formula & symmetry & case & functional & remark & result \\
\hline
α-titanium & P6$_3$/mmc, No. 194 & indium-vacancy complex, most stable configuration on the diffusion path & RPBE & a rival form or path lies close; the same calculation in PBEsol missed its lab check & lowest eigenvalue of the elastic dipole tensor (positive for lattice expansion) -2.5 eV; intermediate principal elastic dipole component (sign convention: positive = expansive) -1.1 eV; elastic dipole tensor, max. principal value (> 0 for expansion) -0.4 eV \\
amorphous Al$_2$O$_3$ film surface with an areal OH density of 7.2/nm² & - & inhibitor layer of isopropanol (bound by iPrOH + OH* → C3H7O* + H2O), 1.11 nm² supercell & r2SCAN+rVV10 & this method missed its lab check on layers' densities and losses; one patch of a glass that a learned potential made; the slab has a lower form & reaction energy per added molecule from 0 to 0.9 per nm² -0.29 eV; reaction energy per added molecule from 0.9 to 1.8 per nm² -0.18 eV; reaction energy per added molecule from 1.8 to 2.7 per nm² -0.24 eV; reaction energy per added molecule from 2.7 to 3.6 per nm² -0.12 eV; reaction energy per added molecule from 3.6 to 4.5 per nm² 0.41 eV \\
the Cu adatom on Al-terminated C2/m CuAl(11-1) & - & top atoms shifted to the lowest form found in the cut's own cell, cell with β = 125° & DFT (PBEsol) & not checked against measurements; its lowest form is Cu on Al's site plus Al adatom; a lower form of the defect may exist; this form of the face wouldn't be stable in equilibrium & effective formation energy at 300 °C relative to the stoichiometric bulk crystal 0.48 eV \\
amorphous Ta$_2$O$_5$ film surface with an areal OH density of 4.7/nm² & - & reaction Ru(tmm)(CO)3 → Ru(tmm)(CO)2* + CO (Ru(tmm)(CO)3 = tricarbonyl(trimethylenemethane)ruthenium) at a full inhibitor layer of acetic acid (bound by AcOH + OH* → C2H3O2* + H2O; 3.9 per nm²), 1.27 nm² supercell & optB88-vdW//r2SCAN+rVV10 & not checked against measurements; an unconfirmed saddle; one patch of a glass that a learned potential made; the reference layer relaxed to a lower form; the slab has a lower form & transition-state energy relative to the separated reactants 0.62 eV; E$_a$ from the adsorbed state 1.64 eV; ΔE$_{TS}$, inhibited minus uninhibited surface, each at its best site 0.07 eV \\
cubic rhodium & Fm-3m, No. 225 & cobalt substitutional & RPBE & - & m$_{loc}$(Co defect), sign relative to the total moment of the cell 1.89 μ_B \\
the reaction TiBr4(g) + 7/3 Al(CH3)2Cl(g) + 7/2 H2(g) → TiAl(s) + 4/3 AlBr3(g) + 14/3 CH4(g) + 7/3 HCl(g) & - & - & RPBE//rev-vdW-DF2 & this method missed its lab check, putting depositions too far uphill & ΔE$_{elec}$ of reaction -0.51 eV; Δ$_r$G at 200 °C, p$_i$ = 1 bar for every gas -0.55 eV; Δ$_r$G at 300 °C, p$_i$ = 1 bar for every gas -0.64 eV; Δ$_r$G at 400 °C, p$_i$ = 1 bar for every gas -0.71 eV \\
Si$_{0.75}$Ge$_{0.25}$(110)/SiO$_2$ heterostructure with the Si$_{0.75}$Ge$_{0.25}$ epitaxially strained to Si & - & Si vacancy (charge -2; 4.5 Å into the Si0.75Ge0.25 from the interface; nearest its centre are Ge at 1.7 Å, Si at 2.1 Å and Si at 2.1 Å) in a stack & PBEsol on HSE06 geometries & atoms' shifts narrowly missed their lab check; one small model of the interface & change in Si 2p binding energy on introducing the defect (initial-state model, single atom, higher in value of 2 kinds of site 3.6 Å from the defect centre) -0.27 eV; change in initial-state Ge 2p binding energy caused by the defect at one atom 3.7 Å from its centre -0.74 eV; defect-induced Si 2p core-level binding energy shift (initial-state approximation, single atom at 3.8 Å from the defect centre, 3rd highest in value of 3 groups there) -0.84 eV; change in Si 2p binding energy on introducing the defect (initial-state model, single-atom value, 2nd highest among 3 kinds of site 3.8 Å from the defect centre) -0.67 eV; defect-induced Si 2p core-level binding energy shift (initial-state approximation, single atom at 3.8 Å from the defect centre, highest-valued of 3 groups there) -0.54 eV; change in initial-state Ge 2p binding energy caused by the defect at one atom 3.9 Å from its centre -0.59 eV \\
cubic trinickel aluminide & Pm-3m, No. 221 & boron trapped by the nickel vacancy, B next to 5 Ni, including the vacancy's formation, B taken from α-rhombohedral B, removed Ni referred to the pure element & DFT (r2SCAN) & not checked against measurements; run without spin, though r2SCAN would give the crystal moments & dissolution energy neglecting zero-point vibrations 0.39 eV \\